crystal & symmetry & system & theory & remark & result \\
\hline
solid C3H6Cl6Ge3 (SMILES [Cl][Ge]1([Cl])[CH2][Ge]([Cl])([Cl])[CH2][Ge]([Cl])([Cl])[CH2]1) & - & molecular crystal, P$\bar{1}$ symmetry, primitive-cell Z = 2, hypothetical structure with the Si analogue as template & rev-vdW-DF2 & this method missed its lab check on differences between like compounds; this functional's sublimation energies depend on the pseudopotentials & electronic sublimation energy (no vibrational corrections) 115.7 kJ/mol; subl. enthalpy (298 K) 111.1 kJ/mol; crystal dissociation energy into unrelaxed monomers 123.1 kJ/mol; single-molecule energy change on optimisation in vacuo from the solid-state geometry -7.4 kJ/mol \\
P-substituted 2H-MoS$_2$ (P63/mmc, 1% of S replaced, N_P = 3.7×10²⁰ cm⁻³) & - & layered bulk crystal, periodic neutral dopants, pristine r2SCAN+rVV10 cell, no SOC & r²SCAN on r²SCAN+rVV10 geometries & the same calculation in HSE06 missed its lab check & calculated carrier-induced bandgap shift at matched hole density (undoped host, uniform neutralising background) 0.004 eV; m*$_h$,opt of the undoped host at matched carrier density with jellium compensation 0.787 m0; unscreened plasma energy of the pristine host with as many holes and a uniform compensating background charge 0.804 eV \\
amorphous InGaZnO$_4$ with a low mass density of 5.53 g cm⁻³ & - & Ga atom (neighbours O at 1.84, 1.84 and 1.86 Å; H at 1.63 Å; nearest metal In at 3.04 Å; 1.63 Å from the defect) at an O vacancy holding two H (charge 0; as two H on metals; the missing O was bonded to 2 In, 1 Ga and 1 Zn; nearest metals Ga at 1.7 Å, Zn at 2.1 Å, In at 2.5 Å, In at 2.8 Å and Ga at 2.9 Å) & HSE06 ΔSCF on r²SCAN geometries & not checked against measurements; a learned potential made the glass & Ga 2p chemical shift in binding energy, referenced to the average of all Ga sites in the defect-free film 0.48 eV \\
Si–Si bond cleavage by water in the Si cluster model Si(SiH$_3$)$_2$(OH)-SiH$_3$ in the aqueous phase & - & extra explicit H2O: 2, medium: pure water, mechanism: direct with no adduct & ωB97M-V/SMD//B3LYP-D4 & this method missed its lab check & Gibbs free energy of activation ΔG‡ at 25 °C for the greatest climb from the reactants or any previously reached minimum 119.4 kJ/mol; log10 of the Eyring rate constant per bond (s⁻¹) in pure water at 25 °C -8.1 \\
the reaction Rh(CH3CH(CH2)CH3)F2* → Rh(CH3CH(CH2)CH3)F* + F* on Al/Rh-terminated RhAl(110) & - & - & rev-vdW-DF2 & this method missed its lab check; further bonds break past the saddle & activation barrier relative to the adsorbed reactant 0.54 eV \\
H$_2$S on the bare ruthenium (10$\bar{1}$0) surface & - & coverage 1.09 × 10¹⁴ cm⁻², molecular state & vdW-DF2 & at best metastable, as a reacted form is lower in r2SCAN+rVV10 & shortest S_ads–Ru_surf bond distance 2.46 Å \\
unsupported 6-cation-layer ZrO$_2$ (100) slab cleaved from the monoclinic P21/c phase & - & HF coverage of 1 per 28 Å² on each side & r²SCAN+rVV10 & the same calculation in HSE06 missed its lab check; sensitive to the arrangement of H; the k-mesh can miss a band edge & bulk-referenced ionization potential (average of the two surfaces) 8.23 eV \\
clean (110) surface of molybdenum & - & Ge atom (in GeH; bonded to H, and to 4 Mo of the surface) of reacted GeH4 (split into GeH (on Mo) and 3 × H (on Mo)), adsorbate coverage of 0.89 per nm² & r²SCAN ΔSCF on r²SCAN+rVV10 geometries & its lab check passed, but had no case like this; a 3p hole stands in for the 3d one; other products may be lower & Ge 3d5/2 core-level binding energy (CLBE, Fermi-level reference, aligned to one measured peak) 28.39 eV \\
Al & Fm-3m & Mn-N pair (Mn on Al's site and interstitial N), 108-site supercell, 3.43 Å apart, sharing 2 host neighbours, N beside 4 Al & r2SCAN & - & Mn magnetic moment 3.31 μB; N magnetic moment 0.00 μB \\
Y–O bond cleavage by F⁻ in the yttrium silicate cluster model Y(OH)$_2$(H$_2$O)-OSi(OH)$_3$ in aqueous solution & - & microsolvated by 3 extra waters, 1 mol/L etchant, metal binds the entering ligand first & r²SCAN-D4/SMD//B3LYP-D4 & this method missed its lab check; rough, as its top isn't a saddle; the metal has fewer neighbors than in many solids, so may react far more easily than its film; the metal may hold too few waters; ωB97M-V's barriers on metals are below measured ones; forms with a further bridge, which can be much lower, were left out & Gibbs free energy of activation ΔG‡ at 25 °C for the greatest climb from the reactants or any previously reached minimum 30.3 kJ/mol; log10 k (Eyring, per bond, k in s⁻¹, 25 °C, 1 M etchant) 7.5 \\
the gas-phase reaction SeCl(OH) → SeCl + OH & - & - & a collision-limit estimate on PBE0-D3(BJ) & not checked against measurements & upper bound on log10(k∞/s⁻¹) at 200 °C -12.4; upper bound on log10(k∞/s⁻¹) at 300 °C -7.3; upper bound on log10(k∞/s⁻¹) at 400 °C -3.8 \\
Ti(CH3NCH2)(N(CH3)2)2Cp adsorbed on N/Ti-terminated TiN(100) & - & - & rev-vdW-DF2 & - & d$_{max}$(C-N) within the adsorbate 1.47 Å; largest C-C bond length inside the adsorbate 1.45 Å \\
bare Pt(111) slab & - & one impact of a neutral 14.3 eV Xe atom, 45° off-normal incidence, aimed along a line 0.70 Å from one top-layer Pt atom and 1.57 Å from another, substrate temperature 0 K & r²SCAN molecular dynamics & not checked against measurements; one trajectory, not a mean & number of substrate bonds left broken 0.00 \\
PtAl$_2$ & No. 225 & interstitial O (O$_\text{i}$) diffusion, P_O$_2$ = 1 bar, hypothetical dilute solution with compound formation suppressed & r²SCAN+rVV10 + harmonic transition-state theory on rescaled r²SCAN geometries and vibrations & not checked against measurements; a lower, broken-up form of the interstitial isn't counted; beyond the dilute limit, so only a formal value & base-10 logarithm of the permeability in atoms per meter per second at 100 °C 38.5; base-10 logarithm of the permeability in atoms per meter per second at 400 °C 29.4; base-10 logarithm of the permeability in atoms per meter per second at 800 °C 25.2 \\
YPd$_2$Si$_2$ & No. 139 & (110) surface orientation, [1$\bar{1}$1] transport direction, no grain boundaries, purely diffuse surface scattering & r²SCAN + a Boltzmann size-effect model & not checked against measurements; its bulk resistivity comes from a calculation that missed its lab check & electrical resistivity at T = 295 K for a square cross-section interconnect line with 5 nm width 28.5 uOhm cm; electrical resistivity at T = 295 K for a square cross-section interconnect line with 10 nm width 19.8 uOhm cm; electrical resistivity at T = 295 K for a square cross-section interconnect line with 20 nm width 15.6 uOhm cm \\
β-NbPd3 & Pmmn & r2SCAN structure, axes c < a < b & PBEsol & - & specific Sharvin conductance, (111) plane 0.424 ×10¹⁵ S/m² \\